| crystal | system | functional | remark | result |
|---|---|---|---|---|
| P-site-doped AlP (F-43m) with 3.8×10²⁰ Se atoms per cm³ (1.56% of that sublattice) | without spin-orbit coupling, periodic arrangement of neutral dopant atoms, undoped bulk r2SCAN cell dimensions | HSE06 on r²SCAN geometries | this method missed its lab check | optical effective mass of the undoped host in the rigid-band approximation at the same electron concentration 0.375 mₑ; unscreened ħω_p (undoped host, rigid bands, same electron concentration) 1.18 eV |
| Si$_{3}$Ge in the P-4m2 structure with 0.521% substitution of Si by Al (1.9×10²⁰ cm⁻³) | ordered alloy, periodic neutral dopants, site beside 2 Si and 2 Ge, undoped r2SCAN lattice, site symmetry mm2, no SOC | LAK on r²SCAN geometries | the same calculation in HSE06 missed its lab check; another form is close in energy, and other methods may prefer it | plasma effective mass of holes (undoped host, rigid bands, same carrier density) 0.328 mₑ; rigid-band unscreened plasma energy of the pristine host at equal hole density 0.890 eV |
| P-site-doped GaP (F-43m) with 7.7×10²⁰ Se atoms per cm³ (3.12% of that sublattice) | without spin-orbit coupling, periodic arrangement of neutral dopant atoms, undoped bulk r2SCAN cell dimensions | LAK on r²SCAN geometries | the same calculation in HSE06 missed its lab check; the sampled k-points may miss some valleys | optical effective mass m*$_{opt}$ of the dopant-free host with as many extra electrons and a uniform neutralizing background 0.443 mₑ; bare plasma frequency ω$_{p}$ of the dopant-free host with equally many electrons in jellium 1.55 eV |
| hexagonal 2H-MoTe$_{2}$ (P63/mmc) with Mo sites 4.17% occupied by V (5.4×10²⁰ dopants/cm³) | layered bulk, neutral dopants in a periodic supercell, undoped r2SCAN+rVV10 lattice parameters, without SOC | r²SCAN on r²SCAN+rVV10 geometries | the same calculation in HSE06 missed its lab check; the sampled k-points may miss some valleys | optical effective mass m*$_{opt}$ of the dopant-free host with as many holes and a uniform neutralizing background 1.25 mₑ; unscreened intraband plasma energy ħω_p of the undoped host cell charged with an equal number of holes in jellium 0.772 eV |
| InAlP2 (P-4m2) with Be on 12.5% of the In sites (1.4×10²¹ cm⁻³) | ordered alloy, periodic array of neutral dopants, at the undoped r2SCAN lattice, no spin-orbit coupling | LAK on r²SCAN geometries | the same calculation in HSE06 missed its lab check | plasma effective mass of holes (undoped host, rigid bands, same carrier density) 0.733 mₑ; rigid-band unscreened plasma energy of the pristine host at equal hole density 1.60 eV |
| As-substituted diamond (Fd-3m, As/(As+C) = 0.781%, As content 1.4×10²¹ cm⁻³) | without spin-orbit coupling, periodic arrangement of neutral dopant atoms, undoped bulk r2SCAN cell dimensions | HSE06 on r²SCAN geometries | this method missed its lab check | optical effective mass of the undoped host in the rigid-band approximation at the same electron concentration 0.404 mₑ; unscreened ħω_p (undoped host, rigid bands, same electron concentration) 2.18 eV |
| Ga-site-doped GaP (F-43m) with 7.7×10²⁰ Sn atoms per cm³ (3.12% of that sublattice) | without spin-orbit coupling, periodic arrangement of neutral dopant atoms, undoped bulk r2SCAN cell dimensions | TASK on r²SCAN geometries | the same calculation in HSE06 missed its lab check; the sampled k-points may miss some valleys | optical effective mass m*$_{opt}$ of the dopant-free host with as many extra electrons and a uniform neutralizing background 0.402 mₑ; bare plasma frequency ω$_{p}$ of the dopant-free host with equally many electrons in jellium 1.63 eV |
| As-site-doped AlAs (F-43m) with 3.4×10²⁰ Te atoms per cm³ (1.56% of that sublattice) | without spin-orbit coupling, periodic arrangement of neutral dopant atoms, undoped bulk r2SCAN cell dimensions | r²SCAN | the same calculation in HSE06 missed its lab check | optical effective mass of the undoped host in the rigid-band approximation at the same electron concentration 0.376 mₑ; unscreened ħω_p (undoped host, rigid bands, same electron concentration) 1.12 eV |